Zn3BeS3Se (space group Cm)
functional: PET-OMAD-S+D3(BJ) (machine-learned potential)
formation energy: -0.84 eV per atom

Al6CuCo5 (space group Cmmm)
functional: PBEsol
formation energy: -0.54 eV per atom

Ni2Ti3Si3Ge (space group Cm)
functional: r²SCAN+rVV10
formation energy: -0.68 eV per atom

SrNiPdSn (space group P-6m2)
functional: r2SCAN
formation energy: -0.52 eV per atom

NaClF6 (space group R-3)
functional: PBEsol+D3
formation energy: -1.30 eV per atom

SnZnS3 (space group R-3)
functional: PBEsol
formation energy: -0.49 eV per atom

Ti3Co4Pt (space group R-3m)
functional: HSE06
formation energy: -0.21 eV per atom

Ta2Ru2C3 (space group C2/m)
functional: BLYP
remark: doubtful: it includes the strain energy of another functional's geometry
formation energy: -0.11 eV per atom